Calculated properties

When a slab model of the orthorhombic Pca21 Hf0.5Zr0.5O2 (111) surface (free-standing, 5 cation layers) (polar axis c, Hf and Zr in alternate planes, bare) is calculated with r2SCAN+rVV10 (remark: not checked against measurements; includes the effect of the field from its faces' net charge), the excess stress per face along the cell's 7.14 Å edge (positive if tensile) is 2.93 N/m, the excess stress per face perpendicular to the cell's 7.14 Å edge (positive if tensile) is 2.86 N/m and the magnitude of the shear excess stress per face along the cell's 7.14 Å edge is 0.32 N/m.